Computed values

Formula; Case; Functional; Remark; Triplet-to-singlet electronic energy change [eV]
gaseous In(AsH3)⁻; triplet, anion of: (arsine)indium; ωB97M-V//ωB97X-D3(BJ); the singlet is spin-contaminated, so the true gap is probably about twice this; 0.11
gaseous Mo(OH)3⁺; triplet, cation of: trihydroxomolybdenum; PBE0-D3(BJ)//ωB97X-D3(BJ); a ground state's spin is unsure; 0.26
gaseous Te2; name: ditellurium; B2GP-PLYP-D3(BJ)//ωB97X-D3(BJ); the singlet is spin-contaminated, so the true gap is probably about twice this; 0.21
gaseous RhF2(NH2); name: amidodifluororhodium; PBE0-D3(BJ)//ωB97X-D3(BJ); a ground state's spin is unsure; 0.10
gaseous Nb(NtBu)Br; name: bromo(tert-butylimido)niobium; ωB97M-V//ωB97X-D3(BJ); the singlet is spin-contaminated, so the true gap is probably about twice this; 0.25
gaseous RhOBr; name: bromooxorhodium; ωB97M-V//ωB97X-D3(BJ); the singlet is spin-contaminated, so the true gap is probably about twice this; 0.27
gaseous OsH2; name: osmium dihydride; B2GP-PLYP-D3(BJ)//ωB97X-D3(BJ); the singlet is spin-contaminated, so the true gap is probably about twice this; 0.35
gaseous SeOBr⁻; triplet, anion of: bromooxoselenium; B2GP-PLYP-D3(BJ)//ωB97X-D3(BJ); a ground state's spin is unsure; 0.13
gaseous MoOCl⁻; triplet, anion of: chlorooxomolybdenum; PBE0-D3(BJ)//ωB97X-D3(BJ); "the singlet is spin-contaminated, so the true gap is probably about twice this; a ground state's spin is unsure"; 0.29
gaseous MoO(OH)⁺; triplet, cation of: hydroxooxomolybdenum; r²SCAN-D4//ωB97X-D3(BJ); the singlet is spin-contaminated, so the true gap is probably about twice this; 0.15
gaseous IrCl(CO); name: carbonylchloroiridium; r²SCAN-D4//ωB97X-D3(BJ); the singlet is spin-contaminated, so the true gap is probably about twice this; 0.24
gaseous Rh(NH2); name: amidorhodium; PBE0-D3(BJ)//ωB97X-D3(BJ); the singlet is spin-contaminated, so the true gap is probably about twice this; 0.20
gaseous SbS⁻; triplet, anion of: antimony monosulfide; B2GP-PLYP-D3(BJ)//ωB97X-D3(BJ); the singlet is spin-contaminated, so the true gap is probably about twice this; 0.22
gaseous Si(NMe2)⁻; triplet, anion of: (dimethylamido)silicon; r²SCAN-D4//ωB97X-D3(BJ); "the singlet is spin-contaminated, so the true gap may differ much; a ground state's spin is unsure"; 0.10
gaseous RhFCl⁺; triplet, cation of: chlorofluororhodium; B2GP-PLYP-D3(BJ)//ωB97X-D3(BJ); "the singlet is spin-contaminated, so the true gap is probably about twice this; a ground state's spin is unsure"; 0.34
gaseous TaCl(OH)⁻; triplet, anion of: chloro(hydroxo)tantalum; PBE0-D3(BJ)//ωB97X-D3(BJ); "the singlet is spin-contaminated, so the true gap is probably about twice this; a ground state's spin is unsure"; 0.22
gaseous PtF6; name: platinum hexafluoride; PBE0-D3(BJ)//ωB97X-D3(BJ); the singlet is spin-contaminated, so the true gap is probably about twice this; 0.17
gaseous MoCl(PMe3)2⁻; triplet, anion of: chlorobis(trimethylphosphine)molybdenum; B2GP-PLYP-D3(BJ)//ωB97X-D3(BJ); the singlet is spin-contaminated, so the true gap is probably about twice this; 0.19
gaseous RhHF2; name: difluorohydridorhodium; PBE0-D3(BJ)//ωB97X-D3(BJ); the singlet is spin-contaminated, so the true gap is probably about twice this; 0.32
gaseous Mo(allyl)(CO)⁻; triplet, anion of: (allyl)(carbonyl)molybdenum; B2GP-PLYP-D3(BJ)//ωB97X-D3(BJ); "the singlet is spin-contaminated, so the true gap is probably about twice this; a ground state's spin is unsure; spin-contaminated"; 0.01
gaseous Ti(NEt2)⁺; triplet, rearranged, cation of: (diethylamido)titanium; B2GP-PLYP-D3(BJ)//ωB97X-D3(BJ); the singlet is spin-contaminated, so the true gap is probably about twice this; 0.41
gaseous MoF2(OH)⁺; triplet, cation of: difluoro(hydroxo)molybdenum; ωB97M-V//ωB97X-D3(BJ); the singlet is spin-contaminated, so the true gap is probably about twice this; 0.27
gaseous Sn(OAc)⁻; triplet, rearranged, anion of: (acetato)tin; r²SCAN-D4//ωB97X-D3(BJ); the singlet is spin-contaminated, so the true gap is probably about twice this; 0.20
gaseous Nb(NH2)3; name: triamidoniobium; r²SCAN-D4//ωB97X-D3(BJ); the singlet is spin-contaminated, so the true gap may differ much; 0.19